Calculated properties

In experiments on unstrained CdS (P63mc), the thermal conductivity is 20 W/(m K) (300 K, approximate). In experiments on unstrained CdS (greenockite, P63mc), the thermal conductivity is 14 W/(m K) (in the basal plane). In experiments on unstrained CdS (wurtzite, P63mc), the thermal conductivity is 0.2 W/(cm K) (along c). Within GGA-PBEsol, hexagonal CdS (under +2.25% shear between [0001] and [1$\bar{1}$00]) is found to have a lowest optical phonon at the zone centre (negative if imaginary) of 43.11 cm⁻¹, a mean lattice thermal conductivity at 300 K of 12.79 W/(m K), a lattice thermal conductivity across the c axis at 300 K of 12.64 W/(m K), a lattice thermal conductivity along the c axis at 300 K of 13.07 W/(m K) and a mean lattice thermal conductivity at 300 K with a single isotope of each element of 13.41 W/(m K).
orthorhombic AlGaInAs$_{3}$ (Imm2, no. 44) was studied in r²SCAN, where its lowest optical phonon at the zone centre (negative if imaginary) equals 62.15 cm⁻¹, its mean lattice thermal conductivity at 300 K equals 21.42 W/(m K) and its mean lattice thermal conductivity at 300 K with a single isotope of each element equals 21.57 W/(m K).
Within HSE, cubic AlCoIrTi (F$\bar{4}$3m, no. 216) (lattice parameters set to HfIrCoAl values) is found to have a lowest optical phonon at the zone centre (negative if imaginary) of 147.9 cm⁻¹.
Within HSE, chalcopyrite SnZnN$_{2}$ (at p = 2.5 GPa) is found to have a lowest optical phonon at the zone centre (negative if imaginary) of 147.0 cm⁻¹.
Within SevenNet-l3i5 (machine-learned potential), Mg2YSbO6 (R-3) is found to have a lowest optical phonon at the zone centre (negative if imaginary) of 151.5 cm⁻¹.
Within SevenNet-0 (machine-learned potential), orthorhombic AlGa$_{3}$AsSb$_{3}$ (Pmm2, no. 25) (-1.2% equibiaxial strain in (100)) is found to have a lowest optical phonon at the zone centre (negative if imaginary) of 53.02 cm⁻¹.
SnPtS2Te2 (P2/m) (-2.4% uniaxial strain along [100]) was studied in HSE06+D3(BJ), where its lowest optical phonon at the zone centre (negative if imaginary) equals 83.55 cm⁻¹.
rhombohedral Al$_{3}$GaAsSb$_{3}$ (R3m, no. 160) was studied in GGA-PBEsol, where its lowest optical phonon at the zone centre (negative if imaginary) equals 39.43 cm⁻¹.
Within GGA-PBEsol, orthorhombic YSeO (Cmce, no. 64) is found to have a lowest optical phonon at the zone centre (negative if imaginary) of 49.94 cm⁻¹.
Within MACE-MPA-0 (machine-learned potential), tetragonal PtV$_{8}$ (I4/mmm, no. 139) is found to have a lowest optical phonon at the zone centre (negative if imaginary) of 110.5 cm⁻¹.
rhombohedral Zn$_{5}$SSe$_{3}$Te (R3m, no. 160) was studied in PET-MAD-S 1.6 (machine-learned potential), where its lowest optical phonon at the zone centre (negative if imaginary) equals 36.97 cm⁻¹, its mean lattice thermal conductivity at 300 K equals 11.80 W/(m K), its lattice thermal conductivity across the c axis at 300 K equals 13.07 W/(m K), its lattice thermal conductivity along the c axis at 300 K equals 9.265 W/(m K) and its mean lattice thermal conductivity at 300 K with a single isotope of each element equals 12.32 W/(m K).
Within HISS, tetragonal Zn$_{3}$AuBa (I4mm, no. 107) (remark: doubtful: it relaxed to a cell whose proportions differ from the given one's by over 8%) is found to have a lowest optical phonon at the zone centre (negative if imaginary) of 50.42 cm⁻¹.
Cd4Zn2Al (I4/mmm) was studied in GGA-PBEsol, where its lowest optical phonon at the zone centre (negative if imaginary) equals -50.50 cm⁻¹.
Within GAM, trigonal Ga$_{6}$P$_{2}$AsSb$_{3}$ (P3m1, no. 156) (uniaxial strain ε = +1.2% along [0001]) is found to have a lowest optical phonon at the zone centre (negative if imaginary) of 32.57 cm⁻¹.
rhombohedral Al$_{2}$ScCNO (R$\bar{3}$m, no. 166) (uniaxial strain ε = +1.5% along [11$\bar{2}$0]) was studied in r²SCAN, where its lowest optical phonon at the zone centre (negative if imaginary) equals 116.0 cm⁻¹.
Within PET-OMAD-S (machine-learned potential), stannite-type CdCu$_{2}$SiTe$_{4}$ (+1.5% biaxial (001) strain at constant perpendicular cell length) is found to have a lowest optical phonon at the zone centre (negative if imaginary) of 43.91 cm⁻¹.